In3MnZr in P2/m was studied in PET-OMat-S (machine-learned potential) (remark: not the ground state), where its shear sound speed (polycrystalline) equals 2.114 km/s and its elastic Debye temperature θD equals 253.3 K.

SnC5Si2 in I-4 was studied in PBEsol, where its shear sound speed (polycrystalline) equals 6.001 km/s and its elastic Debye temperature θD equals 908.9 K.

As4CdGaInSi in I-4 was studied in PET-OMat-S (machine-learned potential), where its shear sound speed (polycrystalline) equals 2.458 km/s and its elastic Debye temperature θD equals 275.8 K.

Ir4ScTi2V2Y in C222 was studied in HSE06, where its shear sound speed (polycrystalline) equals 2.247 km/s and its elastic Debye temperature θD equals 288.0 K.

Within PET-MAD-S 1.6 (machine-learned potential), CGe6SiSn4 in Cm is found to have a shear sound speed (polycrystalline) of 2.605 km/s and an elastic Debye temperature θD of 298.8 K.

Within PET-OMAD-S (machine-learned potential), AsBiGa3InSb2 in Fmm2 is found to have a shear sound speed (polycrystalline) of 1.917 km/s and an elastic Debye temperature θD of 207.0 K.

As4CaCu4F4Pb3 in I4mm was studied in PET-MAD-S 1.6 (machine-learned potential), where its shear sound speed (polycrystalline) equals 1.600 km/s and its elastic Debye temperature θD equals 205.5 K.

Within MACE-MPA-0 (machine-learned potential), Fe4Ni3Pt in I4/mmm is found to have a shear sound speed (polycrystalline) of 2.810 km/s and an elastic Debye temperature θD of 407.2 K.

Ti2W10AlCu3 in Fmm2 was studied in SevenNet-0 (machine-learned potential), where its shear sound speed (polycrystalline) equals 2.514 km/s and its elastic Debye temperature θD equals 340.4 K.

Within PET-OMat-S (machine-learned potential), Al3Mo4Nb8Ta in Pm-3m is found to have a shear sound speed (polycrystalline) of 2.397 km/s and an elastic Debye temperature θD of 311.7 K.

Al2Hf3In2Ti in I4mm was studied in r2SCAN, where its shear sound speed (polycrystalline) equals 2.557 km/s and its elastic Debye temperature θD equals 315.5 K.

Within SevenNet-0 (machine-learned potential), Ag3Bi2CuO8 in P-1 is found to have a shear sound speed (polycrystalline) of 2.042 km/s and an elastic Debye temperature θD of 289.3 K.

Sr2CaMgCu4P4 in C2/m was studied in PET-OMAD-S (machine-learned potential), where its shear sound speed (polycrystalline) equals 3.113 km/s and its elastic Debye temperature θD equals 391.2 K.

Within PET-OMat-S (machine-learned potential), Co2IrTaV in Cmmm is found to have a shear sound speed (polycrystalline) of 2.586 km/s and an elastic Debye temperature θD of 364.5 K.

GdPd2Ga2Si in Cmmm was studied in PET-OMat-S (machine-learned potential), where its shear sound speed (polycrystalline) equals 2.520 km/s and its elastic Debye temperature θD equals 321.9 K.

Within PBEsol, I3K2Na in Immm is found to have a shear sound speed (polycrystalline) of 1.427 km/s and an elastic Debye temperature θD of 139.1 K.